Simulation summary

Task: estimate the RPBE on r2SCAN geometries result for one impact of a neutral 15 eV Ar atom on clean (100) surface of Si0.5Ge0.5 with a p(2×2) arrangement of buckled dimers (impinging along the normal, 0.1 Å off the middle of the widest gap between top atoms, lateral distances 0.51 Å to Ge sitting 2.9 Å below the top and 1.52 Å to Ge sitting 4.3 Å below the top, 0 K slab, when the force on the projectile peaks) (remark: not checked against measurements; one trajectory, not a mean).
Answer: E_pot − E_pot(slab at rest, projectile at ∞) 10.58 eV

Q: What does PBEsol on r2SCAN geometries give for one impact of a neutral 15 eV Ar atom on Mo(110)(2×1)-O at half-monolayer coverage, threefold-hollow sites (impinging along the normal, 0.1 Å off the middle of the widest gap between top atoms, lateral distances 1.57 Å to Mo sitting 0.1 Å below the top and 1.60 Å to Mo sitting 0.1 Å below the top, 0 K slab, when the force on the projectile peaks) (remark: not checked against measurements; one trajectory, not a mean)?
A: The E_pot − E_pot(slab at rest, projectile at ∞) is 9.43 eV.

Task: estimate the PBEsol on r2SCAN geometries result for one impact of a neutral 25 eV Ar atom on clean Si(100) (p(2×2), buckled dimers) (incident at 75° from the normal, on a line that passes 1.56 Å from Si at the top and 1.55 Å from Si 0.7 Å below the top, slab at 0 K, at the moment of the greatest force on the projectile) (remark: not checked against measurements; one trajectory, not a mean).
Answer: E_pot − E_pot(slab at rest, projectile at ∞) 2.59 eV

Task: estimate the r2SCAN+rVV10 on r2SCAN geometries result for one impact of a neutral 25 eV H atom on structurally rearranged amorphous Si3N4 surface bearing NH2 and NH groups (normal incidence, impact line 1.12 Å from a N atom 4.2 Å below the top and 0.41 Å from a Si atom 5.2 Å below the top, slab at 0 K, at peak force on the projectile) (remark: not checked against measurements; one trajectory, not a mean; a learned potential made the glass).
Answer: E_pot − E_pot(slab at rest, projectile at ∞) 18.12 eV

Task: estimate the r2SCAN+rVV10 on r2SCAN geometries result for one impact of a neutral 25 eV Ar atom on Cl/Ge(100)-(2×1) (two Cl per dimer, one on each atom) (incident at 0° to the surface normal, trajectory 0.90 Å from Cl (height 2.0 Å above the top) and 0.65 Å from a top-level Ge, 0 K slab, snapshot at peak projectile force) (remark: not checked against measurements; one trajectory, not a mean).
Answer: E_pot − E_pot(slab at rest, projectile at ∞) 10.12 eV

Q: What does r²SCAN give for one impact of a neutral 50 eV Ar atom on hydroxylated monoclinic HfO2(-111), with 2.3 terminal OH, 2.3 bridging OH and 2.3 H2O per nm² (incident along the normal, aimed at a point 0.1 Å from the highest Hf atom, on a line that passes 1.78 Å from O 1.0 Å below the top and 0.10 Å from Hf 2.1 Å below the top, slab at 0 K, at the moment of the greatest force on the projectile) (remark: not checked against measurements; the pseudopotentials make the closest collision's repulsion too high; one trajectory, not a mean)?
A: The E_pot − E_pot(slab at rest, projectile at ∞) is 40.55 eV.

Q: What does r2SCAN+rVV10 on r2SCAN geometries give for one impact of a neutral 50 eV Ar atom on tetragonal α-cristobalite SiO2(101) with single silanols (4.9 per square nanometre) and 2.5 added HCl per square nanometre (incident along the normal, aimed at a point 0.1 Å from the highest Si atom, on a line that passes 1.16 Å from H 0.5 Å above the top and 0.81 Å from O 0.1 Å below the top, slab at 0 K, at the moment of the greatest force on the projectile) (remark: not checked against measurements; one trajectory, not a mean)?
A: The E_pot − E_pot(slab at rest, projectile at ∞) is 12.04 eV.

Task: estimate the PBEsol on r2SCAN geometries result for one impact of a neutral 35 eV Ar atom on Cl-covered GaN(0001), θ = 0.75 per top Ga atom (θin = 0°, aimed 0.1 Å from the topmost atom, here Cl, along a line 0.13 Å from Cl 2.1 Å above the top and 0.40 Å from Ga in the top level, surface at 0 K, at peak projectile force) (remark: not checked against measurements; one trajectory, not a mean).
Answer: E_pot − E_pot(slab at rest, projectile at ∞) 17.56 eV